{"compound": "CsKPdH4", "space_group": "I-4m2", "system": "Ba(Cs) defect, 1 in every 4 substituted", "method": "r2SCAN0", "calculated E_LUMO − E_HOMO [eV]": 0.000}
{"compound": "AgAuCuSn", "space_group": "P21/m", "method": "PET-OMAD-S (machine-learned potential)", "remark": "without LO-TO splitting", "top zone-centre optical mode [cm⁻¹]": 171}
{"compound": "RuAsSe (001)", "space_group": "P2_1/c", "system": "film 14.1 angstroms in thickness", "method": "HSE", "calculated VBM–CBM gap [eV]": 0.0}
{"compound": "ordered Ca3Sn0.25Si0.75O", "space_group": "Pm", "method": "r²SCAN", "calculated VBM–CBM gap [eV]": 0.2}
{"compound": "TiCu6Al", "space_group": "Pmm2", "system": "Si(Al) defect, 1 in every 4 substituted", "method": "GGA-PBEsol", "density of states within about 0.4 eV of the Fermi energy [states/eV per atom]": 0.475}
{"compound": "Sc4N2Se3 (010)", "space_group": "C2/m", "system": "film 3.7 angstroms in thickness", "method": "HSE", "CBM depth below vacuum [eV]": 3.1}
{"compound": "MnFe4Co2Ni", "space_group": "I4/mmm", "system": "neutral V(Mn) defect, 32-atom supercell, referenced to the pure elements", "method": "r²SCAN", "defect formation energy [eV]": 1.1}
{"compound": "Cs2PbCl2At2 (100)", "space_group": "I4/mmm", "system": "film 14.1 angstroms in thickness", "method": "HSEsol", "calculated min. direct gap [eV]": 2.984}
{"compound": "NiCu3", "space_group": "R-3m", "system": "Pt(Cu) defect (site 3 of 4), 4.17% Pt substitution", "method": "r²SCAN", "density of states within about 0.4 eV of the Fermi energy [states/eV per atom]": 0.614}
{"compound": "Nb2B3", "space_group": "C2/c", "system": "Ta(Nb) defect (12-fold site), 1 in every 20 substituted", "method": "DFT-LDA", "density of states within about 0.4 eV of the Fermi energy [states/eV per atom]": 0.287}
{"compound": "Y8P3S4", "space_group": "C2/m", "system": "neutral V(Y) defect (next to 2 P and 3 S), 30-atom supercell, referenced to the pure elements", "method": "PET-OMat-S (machine-learned potential)", "defect formation energy [eV]": 2.6}
{"compound": "UAsS", "space_group": "I4/mmm", "method": "rVV10", "density of states within about 0.4 eV of the Fermi energy [states/eV per atom]": 1.505, "DOS spin polarization near EF [%]": 71.14, "maximum site-projected spin moment [Bohr magnetons]": 1.851, "lab value": "UAsS (ZrSiS type, P4/nmm): ordered moment 1.2 μB (for U)"}